Q: What does DFT-PBEsol give for PtCuAl (P3m1)?
A: The wavenumber of the lowest-lying optical phonon at the Brillouin zone centre (negative if imaginary) is 87.47 1/cm, the basal-plane resistivity due to electron-phonon scattering at 300 K is 9.486 μΩ·cm, the 300 K lattice-scattering resistivity along c is 7.522 μΩ·cm, the electron-phonon coupling parameter is 0.373 and the electron mean free path at 300 K is 9.912 nm.

In experiments on unstrained AlP (zincblende, F-43m), the thermal conductivity is 90 W/(m K) (298 K).
Q: What does DFT-PBEsol give for zinc-blende AlP (F-43m) (+0.75% shear strain between [001] and [110])?
A: The wavenumber of the lowest-lying optical phonon at the Brillouin zone centre (negative if imaginary) is 434.2 1/cm, the isotropic average of the lattice thermal conductivity tensor at 300 K is 86.22 W/m·K and the κ_l,avg (300 K, no isotope scattering) is 86.22 W/m·K.

Task: estimate the PET-MAD-S 1.6 (machine-learned potential) result for Ni3Sn2P2 (R-3m).
Answer: wavenumber of the lowest-lying optical phonon at the Brillouin zone centre (negative if imaginary) -26.88 1/cm

Q: What does PET-OMat-S (machine-learned potential) give for Hf2NbCN2 (P-3m1)?
A: The wavenumber of the lowest-lying optical phonon at the Brillouin zone centre (negative if imaginary) is 106.0 1/cm.